DFT results

orthorhombic Ca₂MnO₅Zn (space group No. 46); SCAN; mass density 4.44 g/cm³
rhombohedral K₃SbTe₃ (space group No. 160); HSE06+D3; magnetization M 0.00 μ_B/atom
SrCa3N2F2 (space group R-3m), (01-12) surface; r²SCAN; χ (semilocal DFT) 0.64 eV; ionization potential (semilocal DFT) 2.67 eV
monoclinic AsSb₂Se₂ (space group No. 12); HSE06; calculated Eg (direct) 0.56 eV; calculated band gap with SOC 0.33 eV
triclinic Fr₂Mo₂O₇ (space group No. 2); HSE06; calculated E_gap 5.60 eV
rhombohedral KO₆SbSr₃ (space group No. 167), elements: metals; r²SCAN; minimum anti-site pair energy 0.49 eV
monoclinic O₃RbTi (space group No. 12); r²SCAN; shear modulus of elasticity 27 GPa; Young's modulus of elasticity 67 GPa
hexagonal AsHfRh (101̄0) surface (space group No. 186); r²SCAN; WF 4.52 eV
monoclinic MoO₇SnTi (space group No. 11); r2SCAN+rVV10; magnetization M 0.00 μ_B/atom
Cu2PtGa (space group P4/mmm); r2SCAN+rVV10; mass density 12.53 g/cm³; decomposition energy (negative if stable) 7 meV/atom; cohesive energy 4.69 eV per atom; DOS(EF) 0.42 per eV per atom
cubic DyIn₃O₆ (space group No. 206); r²SCAN (remark: 4f moments left out); magnetization M 0.00 μ_B/atom
orthorhombic Ni₃PbZn₃ (space group No. 63); r²SCAN; mass density 9.55 g/cm³; decomposition energy (negative if stable) 76 meV/atom; cohesive energy 3.15 eV per atom; DOS(EF) 0.35 per eV per atom
Mn2Fe5O2N6 (space group R3m); r²SCAN; bulk modulus 110 GPa
AsON (space group I212121); an optimally tuned hybrid with spin-orbit coupling; calculated E_gap 4.69 eV
tetragonal NaSc₄Si₃TeY₃ (space group No. 129); r²SCAN; bulk modulus 65 GPa
Os3As2S4 (space group P21); r²SCAN; bulk modulus 174 GPa
monoclinic AsLa₆S₅ (space group No. 12); r²SCAN; shear modulus of elasticity 43 GPa; Young's modulus of elasticity 110 GPa
trigonal Ba₅O₁₅Ta₄ (0001) surface (space group No. 164); r²SCAN; surface energy γ 0.69 J/m2
Pb7SnTe8 (space group Fm-3m), neutral Pb vacancy; r2SCAN+rVV10; total magnetic moment change ΔM upon vacancy formation 0.00 μB
cubic AlAu₂Hf (111) surface (space group No. 225); r²SCAN; surface energy γ 1.17 J/m2
eta-carbide CMo₃Ni₃; r²SCAN; V/N 11.8 Å^3/atom
trigonal Ti₂W (101̄0) surface (space group No. 164); r²SCAN; surface energy γ 2.33 J/m2
triclinic Ga₃LiMgSe₆SiTe₂ (space group No. 1); r2SCAN+rVV10; magnetization M 0.00 μ_B/atom
Co4Mn9O26 (space group C2/c); r2SCAN+U+rVV10; maximum local moment m_max 2.68 μB; spontaneous magnetization 0.75 T; ferromagnetic stabilization energy relative to the lowest competing magnetic order -2 meV per magnetic atom
BeHgSi2As4 (space group I-4), (101) surface; r2SCAN+rVV10 (remark: may be polar); surface energy γ 0.96 J/m2
monoclinic O₄PY (space group No. 14); r2SCAN+rVV10; magnetization M 0.00 μ_B/atom
orthorhombic Na₂Se₂SiTe (space group No. 36); HSE06; calculated Eg (direct) 2.94 eV; calculated band gap with SOC 2.86 eV
TaW2Pt (space group P4/nmm); r²SCAN; V/N 16.3 Å^3/atom
monoclinic AgCd₇Mg₈Te₁₆ (001) surface (space group No. 6); RPBE; RPBE molecular adsorption energy of H₂O -0.09 eV
tetragonal Ca₃Pt₂ (301) surface (space group No. 127); r²SCAN; WF 3.00 eV
tetragonal Al₄Li₂MgTe₈ (space group No. 81); r2SCAN+rVV10; E_form -0.73 eV per atom
cubic Be₃Te₄Zn (space group No. 215), interstitial hydrogen (Hᵢ); r2SCAN, against HSE06's band edges; donor level below the CBM 1.91 eV; acceptor level above the VBM 0.80 eV; ionisation energy of the defect's deepest level with respect to the closer band edge 0.80 eV; formation energy of interstitial H⁺ with the Fermi level at the valence band maximum 1.43 eV